Simulation summary

ordered Hf$_{0.25}$Zr$_{0.75}$Al (Cm) was studied in SG4, where its ΔE$_{f}$ equals -0.46 eV/atom. Within MEAM (force field), VNi (P2$_{1}$/m) (+1.6% [010] uniaxial strain) is found to have a strain-induced change in total energy of 2.716 meV atom⁻¹ and a σ$_{uniaxial}$ (tensile > 0) of 4.359 GPa.